Computed values

Q: What does DFT (LDA) give for CuFSeSr(100) (space group P4/nmm) (thickness t = 8.0 Å)?
A: The IP is 4.1 eV.

Q: What does DFT (PBEsol) give for a film with its surfaces parallel to the (11$\bar{2}$0) planes of AsISr$_{2}$ (thickness t ≈ 9 Å (ordered-cell indices), P substitution at the outermost As sites)?
A: The IP is 3.5 eV.

Q: What does hybrid DFT (HSE06) give for a film with its surfaces parallel to the (110) planes of SrTiF$_{6}$ (strontium hexafluorotitanate) (thickness t ≈ 9 Å (ordered-cell indices), H substitution at the outermost F sites)?
A: The IP is 5.6 eV.

Q: What does r2SCAN+D4 give for Cd$_{2}$Te$_{3}$Zn(100) (space group C2) (thickness t = 13.5 Å)?
A: The IP is 5.5 eV.

Task: estimate the DFT (r2SCAN) result for a freestanding sheet of BrRhTe.
Answer: IP 5.7 eV

Task: estimate the hybrid DFT (HSE06) result for a (100) slab of CuNb$_{2}$O$_{6}$ (copper niobate) (space group P$\bar{1}$) (thickness t = 14.6 Å) (remark: not the ground state).
Answer: IP 7.4 eV

Q: What does hybrid DFT (HSE06) give for ClF$_{2}$Na(10$\bar{1}$0) (space group R$\bar{3}$m) (thickness t = 8.6 Å)?
A: The IP is 8.0 eV.

Task: estimate the DFT (LDA) result for RbSb$_{2}$TlZn$_{2}$(11$\bar{2}$0) (space group P$\bar{3}$m1) (thickness t = 4.5 Å).
Answer: IP 4.1 eV

Task: estimate the optB88-vdW result for AgF$_{6}$FeK(100) (space group C2) (thickness t = 5.9 Å).
Answer: IP 7.1 eV

Task: estimate the hybrid DFT (HSE06) result for the (001) surface of ScGaO3 (space group C2/c) (10.6 Å film).
Answer: IP 7.3 eV

Q: What does DFT (r2SCAN) give for perovskite O$_{3}$ScV(001) (thickness t = 7.5 Å)?
A: The IP is 4.2 eV.

Task: estimate the DFT (PBEsol) result for a film with its surfaces parallel to the (110) planes of ZrO$_{2}$ (zirconium dioxide) (about 7 Å thick, with tin in place of the outermost zirconium).
Answer: IP 6.8 eV

Q: What does DFT (r2SCAN) give for the (010) surface of Y2Zr2O7 (space group C2/m) (4.7 Å film)?
A: The IP is 5.4 eV.

Q: What does r2SCAN+rVV10 give for a freestanding sheet of 2H-cadmium(II) iodide (number of layers: 2)?
A: The IP is 6.6 eV.

Task: estimate the TASK result for MgS$_{2}$TeZn$_{2}$(100) (space group Imm2) (thickness t = 6.0 Å).
Answer: IP 5.3 eV

Task: estimate the hybrid DFT (HSE06) result for AlAs$_{3}$Ga$_{2}$(010) (space group Cc) (thickness t = 3.5 Å).
Answer: IP 5.9 eV

Task: estimate the HISS result for IS$_{2}$SbSr(010) (space group P2$_{1}$/m) (thickness t = 15.7 Å).
Answer: IP 5.9 eV

Q: What does TASK give for the (001) surface of YScN2 (space group I41/amd) (7.0 Å film)?
A: The IP is 2.9 eV.

Q: What does DFT (r2SCAN) give for Al$_{5}$As$_{3}$Sb$_{2}$(11$\bar{2}$0) (space group R3m) (thickness t = 6.2 Å)?
A: The IP is 5.3 eV.

Q: What does DFT (LDA) give for the (100) surface of InGaAl3P5 (space group Imm2) (7.8 Å film)?
A: The IP is 5.7 eV.

Q: What does DFT (r2SCAN) give for a (010) slab of BaNiF$_{4}$ (barium nickel fluoride) (space group Cmc2$_{1}$) (thickness t = 7.2 Å)?
A: The IP is 6.7 eV.

Task: estimate the hybrid DFT (HSE06) result for the (110) surface of Pb2CdSnTe4 (space group P4mm) (15.8 Å film).
Answer: IP 4.6 eV

Q: What does TASK give for ClNaO$_{2}$(100) (space group C2/c) (thickness t = 8.7 Å)?
A: The IP is 5.2 eV.

Q: What does r2SCAN+D3(BJ) give for a freestanding sheet of Hf$_{4}$Se$_{10}$Zr (space group C2/m) (number of layers: 2)?
A: The IP is 5.9 eV.